Q: What does r²SCAN give for a Zn atom (bonded to 4 O; 3.48 Å from the defect) at an O vacancy holding one H (charge -1; as H on metal; the missing O was bonded to 1 In and 3 Zn; nearest metals Zn at 1.7 Å, Zn at 1.9 Å, Zn at 2.6 Å, In at 3.1 Å and Ga at 3.3 Å) in glassy InGaZnO$_4$ (remark: not checked against measurements; a learned potential made the glass; metals trap two of the electrons, and in HSE06 such forms are almost never as stable as charge +1; without the cell's charged background, about 0.2 eV higher per unit of positive charge; with the core hole its sign may differ)?
A: The Zn 1s binding energy shift in the initial-state approximation, relative to the Zn mean in the pristine film is 0.29 eV and the initial-state contribution to the Zn 1s binding energy shift, referenced to the same atom with no defect present is 0.08 eV.